compound	space group	system	functional	remark	ionization energy [eV]
Cs2NaTiF6	Fm-3m	(110)-oriented surface, 9.3 Å slab	LDA	-	2.19
Al5P2As3	C2	(100)-oriented surface, 13.3 Å slab	LDA	-	5.04
ScSbSe2Te	Cm	sheet, 1 layer	rVV10	doubtful	4.99
CsSnS3	P-1	(110)-oriented surface, 7.2 Å slab	HSE06	-	5.68
TlInF3	C2/m	(110)-oriented surface, 12.5 Å slab	r²SCAN+SOC	-	6.05
Ba2CdB2O6	-	(100) film, about 8 Å thick, with Sr for the outermost Ba	PBEsol+SOC	-	4.79
Pb2PdCl6	P21/c	(001)-oriented surface, 4.0 Å slab	r2SCAN	-	7.01
LuTlS2	R-3m	(11-20)-oriented surface, 7.7 Å slab	GAM	-	4.85
SiSe2	P-4m2	sheet, number of layers: 1	r²SCAN+D3(BJ)	-	5.08
Rb3CoH6	Fm-3m	(110)-oriented surface, 6.0 Å slab	PBEsol	-	2.10
LaSe2	P21/c	(001)-oriented surface, 16.8 Å slab	r2SCAN	-	4.88
Y2CrMnO6	P21/c	(010) surface, 11.3 Å film	HSEsol	not the ground state	5.89